First-principles data

- La3N2S (P-3m1, #164): DFT-r2SCAN formation energy per atom -1.86 eV/atom
- WCdSr2O6 (P21/c, #14): DFT-r2SCAN formation energy per atom -2.63 eV/atom
- CdLi2GeS4 (Pmn21, #31): DFT-r2SCAN formation energy per atom -1.00 eV/atom
- Sn3In3La2 (Pmmm, #47): DFT-r2SCAN formation energy per atom -0.60 eV/atom
- SnMgAg2Te4 (I-42m, #121): r²SCAN+rVV10 formation energy per atom -0.34 eV/atom
- SnZr2N (P63/mmc, #194): DFT-PBEsol formation energy per atom -1.27 eV/atom
- Fe2MnAl (I4/mmm): DFT-r2SCAN formation energy per atom -0.10 eV/atom
- Au2PdCa (P4/mmm, #123), spin polarization neglected: DFT-r2SCAN formation energy per atom -0.62 eV/atom
- MnGa2O4 (Imma): DFT-r2SCAN formation energy per atom -2.01 eV/atom
- NiAs-type iron monoantimonide (P63/mmc, #194): DFT-r2SCAN formation energy per atom 0.09 eV/atom [expt.: formation enthalpy -10 kJ/mol (298 K)]
- Ca2Ge3O8 (C2/m, #12): r²SCAN+U formation energy per atom -2.46 eV/atom
- InBiTe2 (R-3m, #166): r²SCAN+rVV10 formation energy per atom -0.29 eV/atom
- OsMn (P-6m2, #187): DFT-r2SCAN formation energy per atom 0.01 eV/atom
- ZrFe3 (Pm-3m): DFT-r2SCAN formation energy per atom 0.18 eV/atom
- RuBi2O6 (P42/mnm, #136): DFT-r2SCAN formation energy per atom -1.10 eV/atom
- Mg3Se2S (P-3m1, #164): r²SCAN+rVV10 formation energy per atom -1.54 eV/atom